DFT results

HSE06-D3//r2SCAN+rVV10 predicts that Si2Cl6 adsorbed on hydroxylated α-cristobalite SiO2(101) with 4.9 single Si–OH groups per nm² (adsorbed as the whole molecule, 0.61 per square nanometre) (remark: the same calculation in r2SCAN+rVV10 missed its lab check) has an adsorption energy (negative if bound) of -0.68 eV.

rev-vdW-DF2 gives the reaction Rh(MeCp)(chd)* → Rh(MeCp)* + chd* on Rh(111) (chd: 1,3-cyclohexadiene) (remark: the saddle is mainly another motion than the bond's breaking) a Rh-C distance in the transition state (breaking bond) of 2.12 Å, a magnitude of the transition state's imaginary frequency (rigid slab) of 95 cm-1, a net Bader charge on the adsorbate in the transition state of 0.10 e and a zero-point correction to the forward barrier of -0.13 eV.

CCSD(T)//PBE0-D3(BJ) predicts that the gas-phase reaction NbEtF4 → NbF4 + Et (remark: not checked against measurements) has a bond dissociation enthalpy at 298 K of 223.5 kJ/mol.

PBEsol + Boltzmann transport predicts that Al-terminated θ-CuAl2(110) roughened by 0.5 monolayer of its own atoms on random lattice sites (mean of 2 samples, cut with its top layer 1.35 Å above the next (Al) layer, termination variant 1, 163 Å² surface cell) (remark: the same calculation in r2SCAN missed its lab check on pure metals) has a diffuseness 1 - p of electron scattering (share of drift momentum lost, 0 if specular) of 0.901, an added resistivity times thickness per surface of a thick film (averaged over current directions) of 11.24 μΩ cm nm, an added resistivity times thickness per surface of a thick film (current along [001]) of 10.52 μΩ cm nm and an added resistivity times thickness per surface of a thick film (current along [1-10]) of 11.97 μΩ cm nm.

B2GP-PLYP-D3(BJ)//ωB97X-D3(BJ) predicts that the gas-phase dissociation Cu(O2CH)2 → Cu(O2CH) + O2CH (remark: not checked against measurements) has a bond dissociation energy at 0 K of 3.13 eV.

r2SCAN-D4//ωB97X-D3(BJ) gives Cl atom loss from gaseous YCl3(AsH3) to form YCl2(AsH3) (remark: not checked against measurements) a bond dissociation energy at 0 K of 5.68 eV.

r2SCAN meta-GGA predicts that a pair made of B at a substitutional site and Pt at a substitutional site in diamond cubic elemental silicon (space group Fd-3m, #227) (charge 0, Cs but nearly C3v symmetry, local vibrational mode: the 2nd highest of 2) has a share of the mode's kinetic energy (on the defect's B) of 0.72, a share of the mode's kinetic energy (on a Si 2.09 Å from the defect's B) of 0.11, a share of the mode's kinetic energy (on a Si 2.08 Å from the defect's B) of 0.11 and an angle of the motion from a ⟨110⟩ direction (for the defect's B) of 0 degrees.

HSE06 hybrid DFT gives a Fe interstitial in β-trisilicon tetranitride (charge 0, spin 1, about S6 symmetry, nucleus: N with 3 Si at 1.74 to 1.75 Å, 2.48 Å from the atom with the most spin, mean of 6 alike) an isotropic ¹⁴N hyperfine coupling a of 1.98 MHz, an axial ¹⁴N hyperfine coupling b (A∥ = a + 2b) of 0.71 MHz, a quadrupole coupling eQVzz/h of ¹⁴N of -1.74 MHz, a field-gradient asymmetry η of 0.17, a net spin on the atom (in its Voronoi cell) of 0.002 electrons and a net s spin on the atom (in its PAW sphere) of 0.001 electrons.